DFT results

formula  space group  system  functional  surface energy [J/m2]
Al1 Ru3 Ta2  P4/mmm, #123  (110) facet, d_slab = 8.8 Å  r²SCAN+rVV10  2.6